{"compound": "Cu2GeTe2.267Se0.733", "space_group": "Imm2", "system": "random alloy", "method": "r²SCAN+rVV10", "energy of mixing [meV per atom]": 10.4, "symmetric Margules parameter W [eV per shared site]": 0.113, "calculated density [g cm⁻³]": 6.04, "relative excess volume V^E/V_Vegard [%]": 0.1}
{"compound": "LuCr₀.₅V₀.₅O₃", "space_group": "No. 62", "system": "random substitutional alloy", "method": "r²SCAN+U", "energy of mixing [meV per atom]": 3.1, "symmetric Margules parameter W [eV per shared site]": 0.062, "spin magnetisation per atom [Bohr magnetons per atom]": 0.00, "calculated density [g cm⁻³]": 8.47, "relative excess volume V^E/V_Vegard [%]": -0.3}
{"compound": "SrNb0.25Ti0.75O3", "space_group": "Pm-3m", "system": "random alloy", "method": "DFT-r2SCAN", "energy of mixing [meV per atom]": -17.5, "symmetric Margules parameter W [eV per shared site]": -0.466, "spin magnetisation per atom [Bohr magnetons per atom]": 0.00, "calculated density [g cm⁻³]": 5.29, "relative excess volume V^E/V_Vegard [%]": -0.1}
{"compound": "SrMo₀.₆₅W₀.₃₅O₄", "space_group": "No. 88", "system": "random substitutional alloy", "method": "DFT-r2SCAN", "energy of mixing [meV per atom]": 0.1, "symmetric Margules parameter W [eV per shared site]": 0.002, "calculated density [g cm⁻³]": 5.26, "relative excess volume V^E/V_Vegard [%]": 0.0}
{"compound": "Zn₀.₆₂₅Mg₀.₃₇₅Se", "space_group": "No. 186", "system": "random substitutional alloy", "method": "r²SCAN+rVV10", "energy of mixing [meV per atom]": 13.2, "symmetric Margules parameter W [eV per shared site]": 0.113, "calculated density [g cm⁻³]": 4.50, "relative excess volume V^E/V_Vegard [%]": 0.0}
{"compound": "CuAl₀.₆₅In₀.₃₅Te₂", "space_group": "No. 122", "system": "random substitutional alloy", "method": "r²SCAN+rVV10", "energy of mixing [meV per atom]": 3.6, "symmetric Margules parameter W [eV per shared site]": 0.063, "calculated density [g cm⁻³]": 5.59, "relative excess volume V^E/V_Vegard [%]": 0.0}
{"compound": "In₁.₅Ti₀.₅O₃", "space_group": "No. 15", "system": "random substitutional alloy", "method": "r²SCAN+U", "energy of mixing [meV per atom]": 21.2, "symmetric Margules parameter W [eV per shared site]": 0.282, "calculated density [g cm⁻³]": 6.57, "relative excess volume V^E/V_Vegard [%]": 0.6}
{"compound": "In0.117Al0.883N", "space_group": "P63mc", "system": "random alloy", "method": "DFT-r2SCAN", "energy of mixing [meV per atom]": 29.4, "symmetric Margules parameter W [eV per shared site]": 0.572, "calculated density [g cm⁻³]": 3.89, "relative excess volume V^E/V_Vegard [%]": -0.1}
{"compound": "ZnSnSb1.792P0.208", "space_group": "I-42d", "system": "random alloy", "method": "r²SCAN+rVV10", "energy of mixing [meV per atom]": 12.9, "symmetric Margules parameter W [eV per shared site]": 0.276, "calculated density [g cm⁻³]": 5.65, "relative excess volume V^E/V_Vegard [%]": -0.1}
{"compound": "Fe₀.₂₅Mn₀.₇₅CoP", "space_group": "No. 62", "system": "random substitutional alloy", "method": "DFT-r2SCAN", "energy of mixing [meV per atom]": 0.8, "symmetric Margules parameter W [eV per shared site]": 0.013, "spin magnetisation per atom [Bohr magnetons per atom]": 0.99, "calculated density [g cm⁻³]": 7.17, "relative excess volume V^E/V_Vegard [%]": 0.3}
{"compound": "La₀.₇₅Y₂.₂₅Ru", "space_group": "No. 62", "system": "random substitutional alloy", "method": "DFT-r2SCAN", "remark": "The cell didn't keep the structure that is given, since the atoms of one kind of site moved 0.22 Å together, so its values are those of a distorted form", "energy of mixing [meV per atom]": 9.8, "symmetric Margules parameter W [eV per shared site]": 0.070, "calculated density [g cm⁻³]": 6.00, "relative excess volume V^E/V_Vegard [%]": 0.6}
{"compound": "Sn₀.₁₂₇Pb₀.₈₇₃S", "space_group": "No. 225", "system": "random substitutional alloy", "method": "r²SCAN+rVV10", "energy of mixing [meV per atom]": 1.9, "symmetric Margules parameter W [eV per shared site]": 0.035, "calculated density [g cm⁻³]": 7.28, "relative excess volume V^E/V_Vegard [%]": 0.2}